| Crystal | Symmetry | Method | Width of the energy range where the principal components of Re ε differ in sign [eV] | Average interband ε₂ between 800 and 2500 nm |
|---|---|---|---|---|
| AlCa₂Cu₃ | P6₃/mmc | r2SCAN | 0.00 | 47 |